Calculated properties

* GeSiC2 [P-6m2], -0.75% biaxial strain in the (0001) plane: PBE0@PBE theoretical energy band gap 2.8 eV